When ScHfN (P3m1) is calculated with r2SCAN, the mean Bader basin volume (Sc) is 11.9 Å³, the mean Bader basin volume (Hf) is 22.1 Å³ and the mean Bader basin volume (N) is 13.2 Å³.
We ran r2SCAN on pure-silica chabazite (SiO$_2$) (#166) and found that its mean Bader basin volume (Si) is 2.7 Å³ and its mean Bader basin volume (O) is 18.3 Å³.